{"formula": "TiPt6Ga", "sg": "P4/mmm", "case": "Au substituting for Pt (next to 2 Ga, 8 Pt and 2 Ti), 1 in 24", "xc": "HSE", "substitution energy [eV]": 0.79}
{"formula": "wolframite-type NiWO4", "case": "Gd_W, 1 of 4 replaced", "xc": "GGA-PBEsol", "remark": "not the ground state; doubtful", "substitution energy [eV]": 0.08}
{"formula": "TaIr", "sg": "Pmma", "case": "Pb substituting for Ir (site 2 of 2), 1 in 12", "xc": "r²SCAN", "substitution energy [eV]": 3.12}
{"formula": "InGa3P3Sb", "sg": "Pmm2, No. 25", "case": "Sn_Sb, 1 of 4 replaced", "xc": "HSE", "substitution energy [eV]": 0.66}